Ruddlesden-Popper Sr5Ti4O13 in which La occupies 2 of the Sr sites and Sc occupies 2 of the Ti sites in each 2-formula-unit cell, lowest-energy configuration found, zero stress, SG P-1, ideal RP axes a ≤ b, single-domain, 0 K, strain held fixed; DFT-PBEsol (remark: the same calculation in r2SCAN+rVV10 missed its lab check); dielectric constant along a between fields of ±1 MV/cm: 109; induced polarization P_ind (1 MV/cm, E ∥ a): 9.54 μC cm⁻²; energy storage density (ESD) for a field of 1 MV/cm parallel to a: 4.03 J/cm³
perovskite BaZrO3:Bi,Na (1 Bi_Ba + 1 Na_Ba per 8 f.u.), lowest-energy config. found, stress = 0, SG Pm, pseudocubic a ≤ b ≤ c, single domain, 0 K, const. strain; DFT (LDA) (remark: not checked against measurements; the cell is polar, so this may be a frozen ferroelectric's response); b-axis relative permittivity between −1 and +1 MV/cm: 48.5; field-induced polarization at 1 MV/cm along the b axis, for the stiffer field polarity: 4.05 μC cm⁻²; dielectric energy density at 1 MV/cm applied in the less easily polarised sense of the b axis: 2.01 J/cm³; induced polarisation along the b axis at 1 MV/cm (softer polarity): 4.36 μC cm⁻²; b-axis energy storage density (ESD) at 1 MV/cm in the softer sense: 2.23 J/cm³
anatase TiO2:C (1 C_Ti per 16 f.u.), stress-free, space group P1, the ideal anatase cell's axes a ≤ b, single domain at 0 K and fixed strain; DFT-PBEsol (remark: the same calculation in r2SCAN+rVV10 missed its lab check; the cell is polar, so this may be a frozen ferroelectric's response); b-axis relative permittivity between −1 and +1 MV/cm: 55.7; field-induced polarization at 1 MV/cm along the b axis, for the stiffer field polarity: 4.68 μC cm⁻²; dielectric energy density at 1 MV/cm applied in the less easily polarised sense of the b axis: 2.30 J/cm³; induced polarisation along the b axis at 1 MV/cm (softer polarity): 5.01 μC cm⁻²; b-axis energy storage density (ESD) at 1 MV/cm in the softer sense: 2.50 J/cm³
(001) CaTiO3/CaZrO3 perovskite SL, 1 and 1 cation planes in alternation, σ = 0 cell, space group P21, pc a ≤ b, monodomain, clamped, 0 K; r2SCAN+rVV10 with PBEsol's Born charges and ε∞ (remark: this method missed its lab check; the cell is polar, so this may be a frozen ferroelectric's response; r2SCAN+rVV10 overestimates undoped CaTiO3's permittivity); out-of-plane dielectric constant between fields of ±1 MV/cm: 46.5; out-of-plane polarisation induced by a field of 1 MV/cm: 4.03 μC cm⁻²; stored energy density ∫E dP from 0 to 1 MV/cm normal to the layers: 2.00 J/cm³
B1 SrO with 2 substitutional Mg on the Sr sublattice per 16-formula-unit supercell, one SQS configuration, stress-free cell, SG Cm, axes ordered a ≤ b ≤ c (pseudocubic), single domain, 0 K, fixed strain; DFT-PBEsol (remark: not checked against measurements; the cell is polar, so this may be a frozen ferroelectric's response); dielectric constant along a between fields of ±1 MV/cm: 50.0; ΔPa at E = 1 MV/cm (stiffer polarity): 4.02 μC cm⁻²; a-axis stored energy density U at 1 MV/cm for the stiffer polarity: 1.70 J/cm³; field-induced polarization along a at 1 MV/cm (softer sense): 4.65 μC cm⁻²; stored energy density at 1 MV/cm along a (softer field polarity): 2.02 J/cm³
B1 MgO with 8 substitutional Cd on the Mg sublattice per 16-formula-unit supercell, single SQS cell clamped at its stress-free shape and volume, P1 space group, pseudocubic setting with a ≤ b ≤ c, one domain, T = 0 K; r2SCAN+rVV10 with PBEsol's Born charges and ε∞ (remark: not checked against measurements; r2SCAN+rVV10 misses the rise in permittivity seen in real (Be,Mg)O films); c-axis large-signal dielectric constant κ for a ±1 MV/cm field swing: 27.2; induced polarization at 1 MV/cm in the stiffer direction along the c axis: 2.27 μC cm⁻²; energy storage density at 1 MV/cm in the stiffer direction along the c axis: 1.11 J/cm³; field-induced polarization at 1 MV/cm along c (softer field polarity): 2.37 μC cm⁻²; ESD at 1 MV/cm (along c, softer polarity): 1.17 J/cm³
BaZrO3 perovskite (1 Ca_Zr + 1 O vacancy per 8 f.u.), lowest-energy config. found, stress = 0, SG Pm, pseudocubic a ≤ b ≤ c, single domain, 0 K, const. strain; r2SCAN+rVV10 with PBEsol's Born charges and ε∞ (remark: not checked against measurements; the cell is polar, so this may be a frozen ferroelectric's response); dielectric constant along a between fields of ±1 MV/cm: 44.1; ΔPa at E = 1 MV/cm (stiffer polarity): 3.75 μC cm⁻²; a-axis stored energy density U at 1 MV/cm for the stiffer polarity: 1.87 J/cm³; field-induced polarization along a at 1 MV/cm (softer sense): 3.88 μC cm⁻²; stored energy density at 1 MV/cm along a (softer field polarity): 1.93 J/cm³
SrTiO3 (perovskite, 8 f.u. cell, 2 Ba in place of Sr, 2 Zr in place of Ti), one quasirandom cell, stress-free, Cc space group, pseudocubic axes ordered a ≤ b ≤ c, monodomain, 0 K, strain fixed; DFT (LDA) (remark: the same calculation in r2SCAN+rVV10 missed its lab check; seems to include a switch that may be irreversible; the cell is polar, so this may be a frozen ferroelectric's response; omits the quantum motion that keeps real SrTiO3 non-polar); b-axis relative permittivity between −1 and +1 MV/cm: 152; field-induced polarization at 1 MV/cm along the b axis, for the stiffer field polarity: 6.28 μC cm⁻²; dielectric energy density at 1 MV/cm applied in the less easily polarised sense of the b axis: 2.90 J/cm³; induced polarisation along the b axis at 1 MV/cm (softer polarity): 20.38 μC cm⁻²; b-axis energy storage density (ESD) at 1 MV/cm in the softer sense: 8.22 J/cm³
anatase cell of 16 TiO2 units with 1 Pb and 2 Ta occupying Ti positions, most stable ordering identified (P1), optimized at zero stress, undistorted anatase axes labeled so that a ≤ b, single-domain state at 0 K and fixed strain; DFT-PBEsol (remark: the same calculation in r2SCAN+rVV10 missed its lab check; the cell is polar, so this may be a frozen ferroelectric's response); b-axis relative permittivity between −1 and +1 MV/cm: 50.7; field-induced polarization at 1 MV/cm along the b axis, for the stiffer field polarity: 4.38 μC cm⁻²; dielectric energy density at 1 MV/cm applied in the less easily polarised sense of the b axis: 2.16 J/cm³; induced polarisation along the b axis at 1 MV/cm (softer polarity): 4.42 μC cm⁻²; b-axis energy storage density (ESD) at 1 MV/cm in the softer sense: 2.19 J/cm³
Lu/Ta co-substituted rutile TiO2 (1 Lu and 1 Ta per 16 f.u., each replacing one Ti), most stable configuration found, fully relaxed cell, monoclinic Cm, parent rutile axes with a ≤ b, monodomain, constant strain, T = 0 K; DFT-PBEsol (remark: the same calculation in r2SCAN+rVV10 missed its lab check; the rutile cell can't hold a distortion that may lower it; functionals disagree on how polar it is; undoped rutile TiO2 comes out much too soft); b-axis relative permittivity between −1 and +1 MV/cm: 255; field-induced polarization at 1 MV/cm along the b axis, for the stiffer field polarity: 22.26 μC cm⁻²; dielectric energy density at 1 MV/cm applied in the less easily polarised sense of the b axis: 10.25 J/cm³; induced polarisation along the b axis at 1 MV/cm (softer polarity): 22.77 μC cm⁻²; b-axis energy storage density (ESD) at 1 MV/cm in the softer sense: 10.63 J/cm³
rock-salt MgO:Sc,Li with 1 Sc_Mg and 1 Li_Mg in 16 formula units, lowest-energy arrangement found, stress-free relaxation, SG I4/mmm, pseudocubic axes chosen so a ≤ b ≤ c, single domain at 0 K with strain fixed; DFT-PBEsol (remark: not checked against measurements; r2SCAN+rVV10 misses the rise in permittivity seen in real (Be,Mg)O films); c-axis large-signal dielectric constant κ for a ±1 MV/cm field swing: 11.6; induced polarization along c at 1 MV/cm: 0.93 μC cm⁻²; energy storage density at 1 MV/cm along c: 0.47 J/cm³
BaTiO3 (perovskite, 8 f.u. cell, 2 Sr in place of Ba, 2 Zr in place of Ti), one SQS configuration, stress-free cell, SG Cm, axes ordered a ≤ b ≤ c (pseudocubic), single domain, 0 K, fixed strain; r2SCAN+rVV10 with PBEsol's Born charges and ε∞ (remark: this method missed its lab check; the cell is polar, so this may be a frozen ferroelectric's response); b-axis relative permittivity between −1 and +1 MV/cm: 54.6; field-induced polarization at 1 MV/cm along the b axis, for the stiffer field polarity: 4.19 μC cm⁻²; dielectric energy density at 1 MV/cm applied in the less easily polarised sense of the b axis: 2.04 J/cm³; induced polarisation along the b axis at 1 MV/cm (softer polarity): 5.30 μC cm⁻²; b-axis energy storage density (ESD) at 1 MV/cm in the softer sense: 2.82 J/cm³
Ruddlesden-Popper Sr5Ti4O13 with 4 Sr replaced by Pb per 2 formula units, lowest-energy configuration found, zero stress, SG P-1, ideal RP axes a ≤ b, single-domain, 0 K, strain held fixed; r2SCAN+rVV10 with PBEsol's Born charges and ε∞ (remark: this method missed its lab check); dielectric constant along a between fields of ±1 MV/cm: 132; induced polarization P_ind (1 MV/cm, E ∥ a): 11.60 μC cm⁻²; energy storage density (ESD) for a field of 1 MV/cm parallel to a: 4.84 J/cm³
periodic (111) heterostructure of alternating B1-phase SrO and BaO layers, layers 3 and 1 cation planes thick, unstressed R-3m cell, pseudo-cubic axes ordered a ≤ b ≤ c, one domain at 0 K, strain held fixed; DFT-PBEsol (remark: not checked against measurements); out-of-plane dielectric constant between fields of ±1 MV/cm: 25.8; out-of-plane polarisation induced by a field of 1 MV/cm: 2.20 μC cm⁻²; stored energy density ∫E dP from 0 to 1 MV/cm normal to the layers: 1.11 J/cm³
a (111) superlattice of perovskite BaTiO3 and CaTiO3, 3 and 1 cation planes in turn, stress-free, space group P1, pseudocubic axes a ≤ b ≤ c, single domain at 0 K and fixed strain; r2SCAN+rVV10 with PBEsol's Born charges and ε∞ (remark: this method missed its lab check; the cell is polar, so this may be a frozen ferroelectric's response); out-of-plane dielectric constant between fields of ±1 MV/cm: 164; out-of-plane induced polarization at a field of 1 MV/cm, stiffer sense: 9.90 μC cm⁻²; U at 1 MV/cm along the stacking direction, stiffer polarity: 4.07 J/cm³; induced polarization at 1 MV/cm perpendicular to the layers, softer sense: 19.04 μC cm⁻²; energy density stored at 1 MV/cm normal to the layers, in the softer sense: 9.43 J/cm³
anatase cell of 16 TiO2 units with 1 La and 1 V occupying Ti positions, most stable ordering identified (P1), optimized at zero stress, undistorted anatase axes labeled so that a ≤ b, single-domain state at 0 K and fixed strain; r2SCAN+rVV10 with PBEsol's Born charges and ε∞ (remark: this method missed its lab check; seems to include a switch that may be irreversible; the cell is polar, so this may be a frozen ferroelectric's response); dielectric constant along a between fields of ±1 MV/cm: 116; ΔPa at E = 1 MV/cm (stiffer polarity): 9.46 μC cm⁻²; a-axis stored energy density U at 1 MV/cm for the stiffer polarity: 3.01 J/cm³; field-induced polarization along a at 1 MV/cm (softer sense): 10.88 μC cm⁻²; stored energy density at 1 MV/cm along a (softer field polarity): 3.30 J/cm³
perovskite SrHfO3:La,Na (1 La_Sr + 1 Na_Sr per 8 f.u.), lowest-energy config. found, stress = 0, SG Pm, pseudocubic a ≤ b ≤ c, single domain, 0 K, const. strain; r2SCAN+rVV10 with PBEsol's Born charges and ε∞ (remark: not checked against measurements); c-axis large-signal dielectric constant κ for a ±1 MV/cm field swing: 27.9; induced polarization at 1 MV/cm in the stiffer direction along the c axis: 2.33 μC cm⁻²; energy storage density at 1 MV/cm in the stiffer direction along the c axis: 1.17 J/cm³
SrTiO3 (perovskite, 8 f.u. cell, 1 Ba in place of Sr, 1 Zr in place of Ti), one quasi-random cell, stress-free, space group R3, pseudocubic axes a ≤ b ≤ c, single domain at 0 K and fixed strain; r2SCAN+rVV10 with PBEsol's Born charges and ε∞ (remark: this method missed its lab check; seems to include a switch that may be irreversible; the cell is polar, so this may be a frozen ferroelectric's response; omits the quantum motion that keeps real SrTiO3 non-polar); c-axis large-signal dielectric constant κ for a ±1 MV/cm field swing: 229; induced polarization at 1 MV/cm in the stiffer direction along the c axis: 5.95 μC cm⁻²; energy storage density at 1 MV/cm in the stiffer direction along the c axis: 2.69 J/cm³; field-induced polarization at 1 MV/cm along c (softer field polarity): 34.35 μC cm⁻²; ESD at 1 MV/cm (along c, softer polarity): 6.89 J/cm³
KNbO3 crystallized in a perovskite lattice, (111)-oriented film, biaxial strain 0%, space group Cm (No. 8), pc axes with a ≤ b ≤ c, single domain, 0 K, strain-clamped; DFT-PBEsol (remark: the same calculation in r2SCAN+rVV10 missed its lab check; functionals give different space groups; the cell is polar, so this may be a frozen ferroelectric's response); cross-plane relative permittivity εr from the D–E chord between ±1 MV/cm: 54.6; induced polarization along the film normal at E = 1 MV/cm (stiffer bias polarity): 4.50 μC cm⁻²; out-of-plane Wst at 1 MV/cm (stiffer field polarity): 2.25 J/cm³
Ruddlesden-Popper Sr5Ti4O13 with 1 Sn for Ti in 2 formula units, stress-free, space group C2, the ideal Ruddlesden-Popper cell's axes a ≤ b, single domain at 0 K and fixed strain; r2SCAN+rVV10 with PBEsol's Born charges and ε∞ (remark: this method missed its lab check; functionals disagree on whether it's polar); b-axis relative permittivity between −1 and +1 MV/cm: 125; field-induced polarization along b at 1 MV/cm: 10.98 μC cm⁻²; charged energy density for a b-axis field of 1 MV/cm: 4.31 J/cm³